DFT results

Q: What does rev-vdW-DF2 give for tetradymite-type Sb<sub>2</sub>Te<sub>2</sub>Se?
A: The ΔH<sub>f</sub> is -0.18 eV per atom.

Q: What does r2SCAN give for Ba<sub>4</sub>Pd<sub>3</sub>ZnP<sub>4</sub> (space group R3)?
A: The ΔH<sub>f</sub> is -1.03 eV per atom.

Q: What does r²SCANh give for K2NiS2 (space group Ibam)?
A: The ΔH<sub>f</sub> is -1.11 eV per atom.

Task: estimate the r2SCAN result for CaTl<sub>3</sub> (space group I4/mmm).
Answer: ΔH<sub>f</sub> -0.26 eV per atom

Task: estimate the r2SCAN result for Cs<sub>4</sub>Na<sub>3</sub>Ac<sub>7</sub>O<sub>14</sub> (space group P3m1).
Answer: ΔH<sub>f</sub> -2.72 eV per atom

Q: What does r2SCAN give for HfCdBi (space group P4/nmm)?
A: The ΔH<sub>f</sub> is -0.17 eV per atom.

Q: What does r²SCAN+rVV10 give for Cs<sub>2</sub>SrI<sub>2</sub>Cl<sub>2</sub> (space group I4/mmm)?
A: The ΔH<sub>f</sub> is -2.26 eV per atom.

Task: estimate the r2SCAN result for Li<sub>2</sub>Al (space group Cmcm).
Answer: ΔH<sub>f</sub> -0.17 eV per atom

Task: estimate the r²SCAN+D4 result for WMo2Se4S2 (space group P3m1).
Answer: ΔH<sub>f</sub> -0.80 eV per atom

Q: What does r²SCAN+rVV10 give for Mo3Te4 (space group R-3)?
A: The ΔH<sub>f</sub> is -0.29 eV per atom.

Q: What does r2SCAN give for KCaH<sub>3</sub> (space group Pnma)?
A: The ΔH<sub>f</sub> is -0.49 eV per atom.

Task: estimate the PBEsol result for SrHf<sub>3</sub>S<sub>6</sub> (space group C2/m).
Answer: ΔH<sub>f</sub> -1.77 eV per atom

Q: What does r2SCAN give for VAlB<sub>4</sub> (space group Pmmm)?
A: The ΔH<sub>f</sub> is -0.39 eV per atom.

Task: estimate the r2SCAN result for NaGeP (space group R3m).
Answer: ΔH<sub>f</sub> -0.36 eV per atom

Q: What does r2SCAN give for ordered Cs<sub>0.5</sub>Rb<sub>0.5</sub>LiO (space group Immm)?
A: The ΔH<sub>f</sub> is -1.44 eV per atom.

Q: What does r²SCAN+rVV10 give for TlSnAs (space group R3m)?
A: The ΔH<sub>f</sub> is -0.07 eV per atom.

Q: What does r2SCAN give for Lu<sub>3</sub>GaZr<sub>2</sub>F<sub>20</sub> (space group P1)?
A: The ΔH<sub>f</sub> is -3.99 eV per atom.

Task: estimate the r2SCAN result for L12 MgAg<sub>3</sub>.
Answer: ΔH<sub>f</sub> -0.12 eV per atom

Q: What does r2SCAN give for titanium tetrafluoride (space group I4/mmm)?
A: The ΔH<sub>f</sub> is -3.57 eV per atom.
In the lab, TiF4 (Pnma) shows a formation enthalpy of -1649 kJ/mol, or -3.418 eV/atom (298 K, fluorine bomb calorimetry).

Task: estimate the r2SCAN result for PaRhGa<sub>2</sub> (space group Cmcm).
Answer: ΔH<sub>f</sub> -0.69 eV per atom

Task: estimate the r2SCAN result for NbCoP<sub>2</sub> (space group P6<sub>3</sub>/mmc).
Answer: ΔH<sub>f</sub> -0.78 eV per atom

Q: What does r²SCAN+rVV10 give for LiSr<sub>2</sub>CuN<sub>2</sub> (space group C2/m)?
A: The ΔH<sub>f</sub> is -0.58 eV per atom.

Task: estimate the r²SCAN+D4 result for ThTe2Br2 (space group P-1).
Answer: ΔH<sub>f</sub> -1.44 eV per atom

Task: estimate the r2SCAN result for mercuric sulfate (space group Pmn2<sub>1</sub>).
Answer: ΔH<sub>f</sub> -1.14 eV per atom
Measurements on it find a formation enthalpy of -704.17 kJ/mol (298 K).